At the Boltzmann transport at a constant relaxation time (r²SCAN's bands fitted to HSE06's, with spin-orbit coupling) level, Ga4SnSb2Te in I-42m, tetragonal (temperature: 900, bands: hse06) shows a thermopower of the undoped material at 900 K of -269 uV/K.